DFT results

Si5H12 adsorbed on hydroxylated α-Al2O3(0001), with 15.3 bridging OH per nm², coverage 0.73 per nm², intact | r2SCAN+rVV10 (remark: some Bader basins are ill defined) | net Bader charge on the adsorbate 0.02 e
MeSH adsorbed on bare RuAl(110), coverage 1.00 per nm², intact | r2SCAN+rVV10 (remark: at best metastable, as a reacted form is lower in r2SCAN+rVV10) | net Bader charge on the adsorbate -0.06 e | work function change on adsorption -0.89 eV
Al(NMe2)3 adsorbed on hydroxylated monoclinic HfO2(-111), with 2.3 terminal OH and 2.3 bridging OH per nm², coverage 0.76 per nm², intact | r2SCAN+rVV10 | net Bader charge on the adsorbate 0.20 e | vacuum level shift on adsorption 0.00 eV
pyrrolidine adsorbed on bare Cu(111), coverage 1.14 per nm², intact | r2SCAN+rVV10 | net Bader charge on the adsorbate 0.05 e | work function change on adsorption -1.30 eV
acetic acid adsorbed on Ir(111), with a quarter layer of O in fcc hollows (2×2), molecularly adsorbed at 0.98 per nm² | r2SCAN+rVV10 (remark: at best metastable, as a reacted form is lower in r2SCAN+rVV10) | net Bader charge on the adsorbate 0.10 e | work function change on adsorption -1.03 eV
adsorbed CHNH on the silicon-terminated (210) surface of HfSi (indexed with b < c < a) | rev-vdW-DF2 | net Bader charge on the adsorbate -1.42 e | work function change on adsorption (one adsorbate per 1.07 nm²) -0.27 eV | highest harmonic wavenumber of the adsorbate 3346 cm-1
Mo(NMe2)4 adsorbed on α-cristobalite SiO2(101) with 4.9 single silanols per nm², molecularly adsorbed at 0.61 per nm² | r2SCAN+rVV10 | net Bader charge on the adsorbate 0.11 e | vacuum level shift on adsorption -0.58 eV
CoCp(CO)2 adsorbed on bare Co(0001), molecularly adsorbed at 1.19 per nm² | r2SCAN+rVV10 | net Bader charge on the adsorbate -1.07 e | work function change on adsorption -0.94 eV | magnitude of the adsorbate's Hirshfeld spin moment 0.05 μB
CH3C(CH3)N adsorbed on Si-terminated NiSi2(111) | rev-vdW-DF2 | net Bader charge on the adsorbate -0.74 e | work function change on adsorption (one adsorbate per 1.15 nm²) -0.66 eV | highest harmonic wavenumber of the adsorbate 3057 cm-1
SiH2I2 on Ru(0001) with every fcc hollow filled by H, molecularly adsorbed at 0.99 per nm² | r2SCAN+rVV10 | net Bader charge on the adsorbate 0.02 e | work function change on adsorption -0.17 eV
Rh(CF3C(O)CC(CF3)O)(CO)2 adsorbed on Rh(111) | rev-vdW-DF2 | net Bader charge on the adsorbate -1.09 e | work function change on adsorption (one adsorbate per 1.57 nm²) 0.55 eV | highest harmonic wavenumber of the adsorbate 1835 cm-1
C2 on the Hf/N-terminated (100) surface of HfN | rev-vdW-DF2 (remark: the program warned about an electronic state) | net Bader charge on the adsorbate -1.27 e | work function change on adsorption (one adsorbate per 1.03 nm²) 0.98 eV | highest harmonic wavenumber of the adsorbate 1795 cm-1
CHCHCHCHCCCHCH adsorbed on Si-terminated IrSi(011) (axes b < a < c) | rev-vdW-DF2 | net Bader charge on the adsorbate -2.67 e | work function change on adsorption (one adsorbate per 1.57 nm²) -0.40 eV | highest harmonic wavenumber of the adsorbate 3059 cm-1
B2H6 on F- and NH-terminated β-Si3N4(0001) (6.0 and 6.0 per nm², respectively), molecularly adsorbed at 0.67 per nm² | r2SCAN+rVV10 | net Bader charge on the adsorbate 0.03 e | vacuum level shift on adsorption -0.07 eV
SiH4 coadsorbed with a pre-existing acetylacetonate adlayer (1.9 acac per nm²) on a Ni/Si-terminated NiSi(111) slab, 1.54 nm² cell, acac: acetylacetonate | rev-vdW-DF2 | net Bader charge on the adsorbate -0.01 e | work function change on adsorption 0.01 eV | highest harmonic wavenumber of the adsorbate 2177 cm-1
SF4 bound to hydroxylated monoclinic ZrO2(-111), areal density of bridging OH 4.5/nm², molecularly adsorbed at 0.75 per nm² | r2SCAN+rVV10 (remark: at best metastable, as a reacted form is lower in r2SCAN+rVV10) | net Bader charge on the adsorbate -0.09 e | vacuum level shift on adsorption 0.00 eV